Crystal  Space group  Case  Theory  Remark  ΔE_ads of H (HSE06-D4) [eV]
Hg1 La3 N1(20-1) slab  C2/m, no. 12  -  the study of adsorption in HSE06+D4 (starting from r2SCAN's structures)  -  -1.02
Ba2S3  I41md  (100) surface  the study of adsorption in HSE06+D4 (starting from r2SCAN+rVV10's structures)  at this coverage  0.76